First-principles data

crystal  system  theory  remark  initial-state O 1s binding-energy shift (relative to its element's mean in the defect-free film) [eV]  initial-state O 1s binding-energy shift (relative to the same atom without the defect) [eV]
amorphous Ga-Zn oxide (Ga:Zn = 1:1)  O atom (bonded to 1 Ga and 3 Zn; 2.88 Å from the defect) at interstitial H (charge -1; as a hydroxyl; nearest metals Zn at 2.2 Å, Zn at 2.3 Å, Ga at 2.4 Å, Ga at 2.5 Å and Zn at 2.6 Å)  r²SCAN  not checked against measurements; a learned potential made the glass; metals trap two of the electrons; includes a lasting rearrangement of the glass; without the cell's charged background, about 0.2 eV higher per unit of positive charge; with the core hole its sign may differ  0.01  -0.29
amorphous oxide of In and Ga in the atomic ratio 1:2  O atom (bonded to 1 In and 2 Ga; 2.85 Å from the defect) at an O vacancy holding one H (charge -1; as H on metal; the missing O was bonded to 1 In and 3 Ga; nearest metals Ga at 1.7 Å, Ga at 1.9 Å, Ga at 2.2 Å, In at 2.5 Å and Ga at 3.4 Å)  r²SCAN  not checked against measurements; a learned potential made the glass; it may ionize in a larger cell; metals trap two of the electrons, and in HSE06 such forms are almost never as stable as charge +1; without the cell's charged background, about 0.2 eV higher per unit of positive charge; with the core hole its sign may differ  -0.38  -0.18